Simulation summary

r2SCAN+DMFT at 600 K with a fixed double counting, paramagnetic, with an assumed rate for phonons gives Mn4FeS5 in P4/nmm (double counting: fixed, bands: r2scan, kelvin: 600) a dc resistivity ρ at T = 600 K (DMFT) of 798 micro-ohm cm and a paramagnetic DMFT Seebeck coefficient at 600 K of 57 μV/K. r2SCAN+DMFT at 600 K with a fixed double counting, paramagnetic, with an assumed rate for phonons gives CoPd2Ag in P-6m2 (double counting: fixed, bands: r2scan, kelvin: 600) a dc resistivity ρ at T = 600 K (DMFT) of 65 micro-ohm cm and a Seebeck coefficient S at T = 600 K from dynamical mean-field theory of -23 μV/K. r2SCAN+DMFT at 600 K with a fixed double counting, paramagnetic, with an assumed rate for phonons gives GaMn2SrAs3 in R3m (double counting: fixed, bands: r2scan, kelvin: 600) (remark: with mostly assumed scattering) a dc resistivity ρ at T = 600 K (DMFT) of 968 micro-ohm cm and a paramagnetic DMFT Seebeck coefficient at 600 K of -23 μV/K. r2SCAN+DMFT at 600 K with a fixed double counting, paramagnetic, with an assumed rate for phonons gives NiCo3 in Pm-3m (double counting: fixed, bands: r2scan, kelvin: 600) a dc resistivity ρ at T = 600 K (DMFT) of 28 micro-ohm cm. r2SCAN+DMFT at 600 K with a fixed double counting, paramagnetic, with an assumed rate for phonons predicts that Fe3Co2NiSi2 in P-4m2 (double counting: fixed, bands: r2scan, kelvin: 600) has a dc resistivity ρ at T = 600 K (DMFT) of 161 micro-ohm cm and a Seebeck coefficient S at T = 600 K from dynamical mean-field theory of -30 μV/K. r2SCAN+DMFT at 600 K with a fixed double counting, paramagnetic, with an assumed rate for phonons predicts that Fe6Ti6H in P4/mmm (double counting: fixed, bands: r2scan, kelvin: 600) (remark: with mostly assumed scattering) has a dc resistivity ρ at T = 600 K (DMFT) of 79 micro-ohm cm and a Seebeck coefficient S at T = 600 K from dynamical mean-field theory of 14 μV/K. r2SCAN+DMFT at 600 K with a fixed double counting, paramagnetic, with an assumed rate for phonons predicts that SnFe8 in R-3 (double counting: fixed, bands: r2scan, kelvin: 600) has a dc resistivity ρ at T = 600 K (DMFT) of 119 micro-ohm cm and a Seebeck coefficient S at T = 600 K from dynamical mean-field theory of -2 μV/K. r2SCAN+DMFT at 600 K, paramagnetic, with an assumed rate for phonons predicts that rutile CrO2 in P42/mnm (double counting: following, bands: r2scan, kelvin: 600) has a dc resistivity ρ at T = 600 K (DMFT) of 542 micro-ohm cm and a Seebeck coefficient S at T = 600 K from dynamical mean-field theory of 11 μV/K. r2SCAN+DMFT at 600 K with a fixed double counting, paramagnetic, with an assumed rate for phonons gives NiCo3Hf2 in R-3m (double counting: fixed, bands: r2scan, kelvin: 600) (remark: with mostly assumed scattering) a dc resistivity ρ at T = 600 K (DMFT) of 52 micro-ohm cm and a Seebeck coefficient S at T = 600 K from dynamical mean-field theory of -25 μV/K. r2SCAN+DMFT at 600 K, paramagnetic, with an assumed rate for phonons gives La2FeN2 in I4/mmm (double counting: following, bands: r2scan, kelvin: 600) a dc resistivity ρ at T = 600 K (DMFT) of 136 micro-ohm cm and a Seebeck coefficient S at T = 600 K from dynamical mean-field theory of 8 μV/K. r2SCAN+DMFT at 600 K, paramagnetic, with an assumed rate for phonons gives Ni3CuO6 in Cmmm a dc resistivity ρ at T = 600 K (DMFT) of 231 micro-ohm cm. r2SCAN+DMFT at 600 K with a fixed double counting, paramagnetic, with an assumed rate for phonons gives Fe3Mg2Si3N8 in P1 (double counting: fixed, bands: r2scan, kelvin: 600) a dc resistivity ρ at T = 600 K (DMFT) of 2770 micro-ohm cm and a paramagnetic DMFT Seebeck coefficient at 600 K of -20 μV/K. r2SCAN+DMFT at 600 K with a fixed double counting, paramagnetic, with an assumed rate for phonons gives Mn2Fe2AsSe2 in P21/m (double counting: fixed, bands: r2scan, kelvin: 600) a dc resistivity ρ at T = 600 K (DMFT) of 519 micro-ohm cm and a paramagnetic DMFT Seebeck coefficient at 600 K of -25 μV/K. PBEsol+DMFT at 600 K, paramagnetic, with an assumed rate for phonons predicts that Fe5O8 in R-3m (double counting: following, bands: pbesol, kelvin: 600) has a dc resistivity ρ at T = 600 K (DMFT) of 706 micro-ohm cm and a Seebeck coefficient S at T = 600 K from dynamical mean-field theory of 26 μV/K. r2SCAN+DMFT at 600 K with a fixed double counting, paramagnetic, with an assumed rate for phonons predicts that KMn4GeAs2 in P4/mmm (double counting: fixed, bands: r2scan, kelvin: 600) has a dc resistivity ρ at T = 600 K (DMFT) of 512 micro-ohm cm and a paramagnetic DMFT Seebeck coefficient at 600 K of 4 μV/K. r2SCAN+DMFT at 600 K with a fixed double counting, paramagnetic, with an assumed rate for phonons gives Sn3Mn8Ca4Na4Sb5 in P4mm (double counting: fixed, bands: r2scan, kelvin: 600) a dc resistivity ρ at T = 600 K (DMFT) of 1371 micro-ohm cm and a paramagnetic DMFT Seebeck coefficient at 600 K of -30 μV/K. r2SCAN+DMFT at 600 K with a fixed double counting, paramagnetic, with an assumed rate for phonons predicts that Ni8FeMgHo6Sb8 in F-43m (double counting: fixed, bands: r2scan, kelvin: 600) has a dc resistivity ρ at T = 600 K (DMFT) of 415 micro-ohm cm and a Seebeck coefficient S at T = 600 K from dynamical mean-field theory of 42 μV/K. r2SCAN+DMFT at 600 K with a fixed double counting, paramagnetic, with an assumed rate for phonons predicts that GaMn4S5 in I4/m (double counting: fixed, bands: r2scan, kelvin: 600) has a dc resistivity ρ at T = 600 K (DMFT) of 404 micro-ohm cm and a paramagnetic DMFT Seebeck coefficient at 600 K of -2 μV/K. r2SCAN+DMFT at 600 K with a fixed double counting, paramagnetic, with an assumed rate for phonons predicts that Fe2Mn5H13 in R3m (double counting: fixed, bands: r2scan, kelvin: 600) has a dc resistivity ρ at T = 600 K (DMFT) of 815 micro-ohm cm and a paramagnetic DMFT Seebeck coefficient at 600 K of -107 μV/K. r2SCAN+DMFT at 600 K, paramagnetic, with an assumed rate for phonons gives 4H-RuBaO3 in P63/mmc (double counting: following, bands: r2scan, kelvin: 600) a dc resistivity ρ at T = 600 K (DMFT) of 272 micro-ohm cm. r2SCAN+DMFT at 600 K, paramagnetic, with an assumed rate for phonons predicts that Ni15O16 in P-1 (double counting: following, bands: r2scan, kelvin: 600) has a dc resistivity ρ at T = 600 K (DMFT) of 449 micro-ohm cm and a Seebeck coefficient S at T = 600 K from dynamical mean-field theory of 72 μV/K. r2SCAN+DMFT at 600 K with a fixed double counting, paramagnetic, with an assumed rate for phonons gives Fe10Ta7HfSb8 in R3m (double counting: fixed, bands: r2scan, kelvin: 600) a dc resistivity ρ at T = 600 K (DMFT) of 1955 micro-ohm cm. r2SCAN+DMFT at 600 K, paramagnetic, with an assumed rate for phonons gives ReNbCrBa2KO9 in P63mc (remark: with mostly assumed scattering) a dc resistivity ρ at T = 600 K (DMFT) of 381 micro-ohm cm and a Seebeck coefficient S at T = 600 K from dynamical mean-field theory of -26 μV/K. r2SCAN+DMFT at 600 K with a fixed double counting, paramagnetic, with an assumed rate for phonons gives Fe2GeN3 in Cmc21 (double counting: fixed, bands: r2scan, kelvin: 600) a dc resistivity ρ at T = 600 K (DMFT) of 210 micro-ohm cm.